Q: What does DD-PBE0 on HSE06 geometries give for Ga_{Zr}–Nb_{Zr} in monoclinic zirconium(IV) oxide (charge +1, spin 1/2, about C1 symmetry, nucleus: O with 3 Zr at 2.04 to 2.20 Å, 2.73 Å from the atom with the most spin) (remark: a lower, rearranged state exists)?
A: The isotropic ¹⁷O hyperfine coupling a is -9.71 MHz, the axial ¹⁷O hyperfine coupling b (A∥ = a + 2b) is -9.32 MHz and the net spin on the atom (in its Voronoi cell) is 0.053 electrons.

Task: estimate the LAK on r2SCAN geometries result for an O atom (bonded to 1 In and 2 Ga; 2.97 Å from the defect) at an O vacancy (charge 0; the missing O was bonded to 1 In and 2 Ga; nearest metals Ga at 1.5 Å, Ga at 1.7 Å, In at 2.2 Å, Ga at 3.5 Å and Ga at 3.6 Å) in amorphous In-Ga oxide (In:Ga = 1:5) (remark: such values missed their lab check; a learned potential made the glass).
Answer: quadrupole coupling C_Q of ¹⁷O 4.63 MHz

Q: What does LC-ωPBE-D3(BJ)/SMD//B3LYP-D4 give for the Si–H bond-breaking reaction of SiH₂(OH)-H with HF in water (explicit solvation by 3 further H2O, 1 mol dm⁻³ etchant, by an associative mechanism) (remark: this method missed its lab check)?
A: The Gibbs energy of the reactant complex relative to the separated reactants (25 °C) is 18.6 kJ/mol, the Gibbs energy of the intermediate relative to the separated reactants (adduct, 25 °C) is 53.2 kJ/mol, the Gibbs energy of the second transition state relative to the separated reactants (Si-H breaks and H transfer, 25 °C) is 65.3 kJ/mol and the Gibbs energy of the product complex relative to the separated reactants (25 °C) is -73.3 kJ/mol.

Q: What does LAK on r2SCAN geometries give for Br-substituted ZnTe (F-43m, 1.56% Br occupancy on the Te site, 2.8×10²⁰ cm⁻³) (regular array of uncharged dopant atoms, r2SCAN+rVV10-optimized cell of the undoped host, spin-orbit effects omitted) (remark: not checked against measurements)?
A: The Fermi level above the conduction band edge (undoped host with as many electrons in rigid bands) is 0.395 eV and the density of states at the Fermi level (undoped host with as many electrons in rigid bands) is 2.6e+21 per eV per cm³.